{"formula": "interstitial N in a stack of monoclinic HfO2(010) between TiN(001) electrodes with 7.5 more O per nm²", "case": "in the electrode's outer plane at interface 1, 9.4×10¹³ per cm²", "xc": "DFT (PBEsol)", "remark": "one site in one model; only its sign was checked against measurements", "ΔΦ_e, positive for increasing effective work function [eV]": 0.06}